DFT results

Ge on Zr's site next to Sr on Zr's site in monoclinic ZrO2 (P21/c) (charge -1, spin 1/2, about C1 symmetry, nucleus: Zr with 7 O at 2.00 to 2.36 Å, 2.15 Å from the atom with the most spin) was studied in r2SCAN on HSE06 geometries (remark: this charge is never the stable one; the isotropic part lacks core polarization; in a test radical the isotropic part was over 25% off the all-electron value), where its anisotropic component (A∥ − A_iso)/2 of the ⁹¹Zr hyperfine tensor equals -0.60 MHz.
The etch step (*Si)GeF3 + HF(g) + H2O(g) → *SiH + GeF4(g) + H2O(g) (HF breaking the last Ge-Si back bond, with H2O as the proton's relay; once the site has reacted with 2 HF) on H-terminated Si0.5Ge0.5(100)-(2×1) with one H per dimer atom (reacting Ge initially has nearest neighbors F at 1.73, 1.75 and 1.75 Å and Si at 2.39 Å and loses its bond to the one at 2.39 Å, 1.22 nm² cell) was studied in rev-vdW-DF2//r2SCAN+rVV10 (remark: not checked against measurements; one random arrangement of the alloy), where its E_coads (both molecules before reaction, negative when bound) equals -0.97 eV.
Nb-site Y impurity at the edge dislocation (b = 1/2⟨111⟩) in cubic Nb (Im-3m) (dislocation with b = 1/2⟨111⟩ lying along ⟨112⟩ in the (110) slip plane, defect–image distance 8.0 Å along the line) was studied in r2SCAN on PBEsol geometries (remark: this method missed its lab check in other metals), where its dislocation binding energy E_b (E_b > 0 means attraction) equals 1.16 eV.
Within DFT-r2SCAN, a Ga atom (neighbours O at 1.86, 1.86 and 1.87 Å; H at 1.56 Å; nearest metal Ga at 2.96 Å; 1.56 Å from the defect) at an O vacancy holding one H (charge +1; as H on metal; the missing O was bonded to 3 Ga; nearest metals Ga at 1.9 Å, Ga at 2.2 Å, Ga at 2.2 Å, Ga at 3.2 Å and Ga at 3.4 Å) in amorphous Ga2O3 (remark: not checked against measurements; a learned potential made the glass; without the cell's charged background, about 0.2 eV higher per unit of positive charge; with the core hole its sign may differ) is found to have an initial-state chemical shift of the Ga 1s binding energy from its mean in the defect-free film of 0.20 eV and a Ga 1s BE shift (initial state only, same atom, defective minus pristine) of -0.01 eV.
a single Mo adatom on W(110) with Ge in a quarter of its top layer was studied in transition-state theory on r2SCAN+rVV10 (remark: not checked against measurements; the adatom is metastable, as it's lower once it enters or rearranges the surface; the added element's arrangement is assumed; the prefactor is assumed, and may be tenfold off), where its per-path rate constant for hopping in the lowest-barrier direction at 25 °C equals 0.0068 s⁻¹, its per-path rate constant for hopping in the lowest-barrier direction at 100 °C equals 8.7 s⁻¹, its per-path rate constant for hopping in the lowest-barrier direction at 250 °C equals 32000 s⁻¹ and its per-path rate constant for hopping in the lowest-barrier direction at 400 °C equals 3.3e+06 s⁻¹.
The complex formed by a Ti-for-Si substitution and N in an interstitial position in 4H-SiC (P6_3mc) (4H polytype, charge state +2, point group Cs) was studied in RPBE at r2SCAN's lattice, where its nitrogen–carbon bond distance in the defect center equals 1.276 Å.
An O atom (bonded to 2 Hf at 1.97 to 1.98 Å with an angle of 102°; 0.0 Å from the defect's centre; 1.2 Å into the amorphous HfO2 from the interface) at an O dangling bond (backed by two Hf) (charge -1; 1.2 Å into the amorphous HfO2 from the interface) in a stack of monolayer WS2 capped with amorphous HfO2 was studied in r2SCAN ΔSCF on HSE06+D3(BJ) geometries (remark: atoms' shifts narrowly missed their lab check; one small model of the interface), where its XPS binding-energy shift of O 1s from the same atom's defect-free value equals -2.64 eV.
Within RPBE, cubic PtAl2 (Fm-3m) (fluorite structure, hydrostatically compressed to 8 GPa then sheared on (001) along [110], all other stresses relaxed, zero strain and stress at the pressurized state) (remark: past the first instability in r2SCAN) is found to have a true (Cauchy) shear stress when sheared by 10.5% of 4.21 GPa, a true (Cauchy) shear stress when sheared by 14% of 5.17 GPa, a true (Cauchy) shear stress when sheared by 17.5% of 5.48 GPa, a true (Cauchy) shear stress when sheared by 21% of 5.70 GPa, a true (Cauchy) shear stress when sheared by 24.5% of 5.86 GPa and a true (Cauchy) shear stress when sheared by 28% of 5.75 GPa.
A B-for-Ge substitution in triclinic Ge4SeS3 (P-1) (ordered alloy, Wyckoff 2i, coordinated by 2 S and 1 Se at an average distance of 2.47 Å, most favourable growth limit, chemical potentials relative to the elemental phases of -0.38 eV (B) and 0 eV (Ge)) was studied in r2SCAN+rVV10 with HSE06 band edges (remark: not checked against measurements), where its energy of formation for net charge 0 with the electron chemical potential at the VBM equals 1.80 eV.
Mg on Ga's site next to Zn on Ga's site in wurtzite GaN (P63mc) (charge -1, spin 1/2, about C1 symmetry, nucleus: Ga with 4 N at 1.94 to 1.96 Å, 4.86 Å from the atom with the most spin) was studied in DFT-HSE06 (remark: the isotropic part lacks core polarization), where its smallest-magnitude principal value of the ⁶⁹Ga hyperfine tensor equals -9.40 MHz, its gallium-69 hyperfine parameter along the principal axis of second-strongest coupling equals -20.3 MHz and its largest-magnitude principal value of the ⁶⁹Ga hyperfine tensor equals -21.3 MHz.
Within optB88-vdW//rev-vdW-DF2, the reaction NH3* → NH2* + H* on Ir(211) precovered with 14.6 F per nm² (1.09 nm² cell) (remark: the same calculation in rev-vdW-DF2 missed its lab check on clean surfaces' barriers; the layer has a lower arrangement that the search missed; the barrier may be too high, as the path starts above the reactants' lowest state; the surface itself rearranges; the layer rearranges into a higher form than its reference, and a lower one may exist) is found to have an activation energy from the adsorbed reactant of 3.13 eV, an apparent activation barrier, referenced to the gas-phase reactant of 0.35 eV and a TS energy shift, covered minus clean surface, gas-referenced of 0.82 eV.
Within rev-vdW-DF2, the band of the Si-O stretch of OH bonded to Hf and Si (one mode per cell) at the reacting site after the step O-HfCl3* + iPrOH → O-HfCl2(OiPr)* + HCl (earlier: HfCl4 binds at O-H and loses Cl as HCl) on hydroxylated (101) face of α-cristobalite SiO2 with 4.9 OH nm⁻² present as single silanols (in-plane cell area of 1.6 nm²) (remark: the product may have lower forms) is found to have an average length of the stretching bonds of 1.681 Å.
Within PBEsol ΔSCF on HSE06 geometries, an O atom (bonded to 2 Si at 1.65 to 1.66 Å with an angle of 160°; 2.7 Å from the defect's centre; 2.4 Å into the amorphous SiO2 from the Si0.75Ge0.25/SiO2 interface at the channel's upper face) at a Si dangling bond (backed by one Ge, one O and one Si) with added OH (charge 0; 0.2 Å into the amorphous SiO2 from the Si0.75Ge0.25/SiO2 interface at the channel's upper face) in a stack of HfO2/SiO2 on Si0.75Ge0.25(001) strained to Si (remark: atoms' shifts narrowly missed their lab check; one small model of the interface; the alloy is an ordered stand-in) is found to have a XPS binding-energy shift of O 1s from the same atom's defect-free value of 0.20 eV, a contribution of initial-state effects to the oxygen 1s XPS shift compared with the same atom without the defect of 0.26 eV and a final-state contribution to the O 1s core-level shift relative to the same atom without the defect of -0.06 eV.
Si diffusion in bulk fcc Rh was studied in RPBE (remark: the same calculation in r2SCAN missed its lab check), where its E_m of the substitutional Si–Rh vacancy pair equals 1.03 eV.
Diffusion of interstitial Cd in hexagonal Ti2AlN (P6_3/mmc) was studied in PBEsol on r2SCAN geometries (remark: not checked against measurements), where its E_m in the (001) plane equals 0.23 eV, its upper bound on the migration barrier for three-dimensional diffusion equals 10.98 eV and its solution energy at the highest saddle point, relative to bulk Cd equals 3.26 eV.
Within DFT-r2SCAN, Zn in an interstitial position in hexagonal Ti2AlC (P6_3/mmc) is found to have a QTAIM atomic charge q(Zn) of -2.17 e, a Zn site moment, m(Zn) of 0 μB, a relaxation volume of 9.8 Å3, a shortest Zn-Al interatomic distance of 2.29 Å and a shortest Zn-Ti interatomic distance of 2.85 Å.
A Ru-for-Ti substitution in rutile (TiO2) (charge +2, spin 1, about C2 symmetry, nucleus: O with 2 Ti at 1.93 Å and 1 Ru at 2.07 Å, 2.07 Å from the atom with the most spin) was studied in r2SCAN on HSE06 geometries, where its C_Q(¹⁷O) equals -3.40 MHz and its atomic spin population (Voronoi partitioning) equals 0.018 electrons.
Within DFT-PBEsol, the amorphous phase of Ru30Si45N25 (rapidly cooled from the liquid state) (remark: a learned potential made the glass) is found to have a shortest d(N–N) of 2.41 Å, a minimum N–Ru pair distance r_min of 1.92 Å, a minimum N–Si pair distance r_min of 1.67 Å, a shortest d(Ru–Ru) of 2.43 Å, a minimum Ru–Si pair distance r_min of 2.20 Å and a shortest d(Si–Si) of 2.36 Å.
The removal of one surface atom as Ge(g) on 3.1 O per nm² adsorbed on Ge(100)-(2×1) with both atoms of every dimer singly capped by H (surface area of 1.28 nm² per cell) was studied in rev-vdW-DF2//r2SCAN+rVV10 (remark: not checked against measurements; a rebuilt layer, which a real surface needn't reach; an upper bound), where its energy of removal at the most favourable site found, using surface ligands where any are needed equals 4.25 eV.
Within DD-r2SCAN, a Rh-for-Ga substitution in CuAu-I ordered InGaAs2 (spin magnetic moments of 1 and 2 μB in charge states +1 and 0, respectively) (remark: the spin is unsure) is found to have an offset ΔQ of the potential energy curve minima for charge states +1 and 0 of 2.51 amu^½ Å and a maximum atomic displacement between charge states +1 and 0 of 0.11 Å.
Within DD-PBE0 on HSE06 geometries, a Hg-for-Ga substitution in zinc blende GaP (F-43m) (charge 0, spin 1/2, about Cs symmetry, nucleus: P with 3 Ga at 2.33 to 2.34 Å and 1 Hg at 2.54 Å, with the most spin) (remark: probably depends on the cell's size; sensitive to the k-mesh; the isotropic part lacks core polarization) is found to have an A_iso(³¹P) of 47.4 MHz and an axial hyperfine parameter b of phosphorus-31 (with A∥ = a + 2b) of 61.4 MHz.
orthorhombic MgZnO2 (Pmc2₁) doped with Cl at 1.56% of the O sites, i.e. 6.6×10²⁰ Cl per cm³ (ordered alloy, periodic array of neutral dopants, site beside 2 Mg and 2 Zn, at the undoped r2SCAN lattice, site symmetry m, no spin-orbit coupling) was studied in DFT-r2SCAN (remark: not checked against measurements; another form is close in energy, and other methods may prefer it), where its ΔE_VBM (doped minus undoped, host cores aligned) equals -0.023 eV, its valence-band-edge spectral weight after doping equals 96 %, its percentage contribution of chlorine to the valence band maximum (VBM) equals 0.2 %, its CBM shift upon doping, with host-core alignment equals 0.002 eV, its conduction-band-edge spectral weight after doping equals 99 % and its proportion of the CBM wavefunction residing on Cl equals 0.7 %.
Within DFT-r2SCAN, an O atom (bonded to 1 In and 2 Ga; 3.76 Å from the defect) at an O vacancy holding two H (charge +2; as one H on metal and a hydroxyl; the missing O was bonded to 2 In and 1 Ga; nearest metals Ga at 1.9 Å, In at 2.7 Å, Ga at 3.0 Å, Ga at 3.2 Å and In at 3.4 Å) in amorphous In-Ga-O with In:Ga = 1:2 (remark: not checked against measurements; a learned potential made the glass; without the cell's charged background, about 0.2 eV higher per unit of positive charge; with the core hole its sign may differ) is found to have an initial-state chemical shift of the O 1s binding energy from its mean in the defect-free film of 0.49 eV and an O 1s BE shift (initial state only, same atom, defective minus pristine) of 0.37 eV.
Within ωB97M-V/SMD//B3LYP-D4 with 12 explicit outer waters, the reaction [TiO(H2O)5]²⁺ + C4H6O5 ⇌ [TiO(C4H6O5)(H2O)4]²⁺ + H2O in aqueous solution (ligand, in any protonation state: L-malate) (remark: not checked against measurements, and ωB97M-V/SMD's mean absolute error on binding constants is 2.5 log units) is found to have a log K_eq at 25 °C of -0.4 and a standard free energy of reaction (ΔG°_r, 25 °C) of 2.4 kJ mol⁻¹.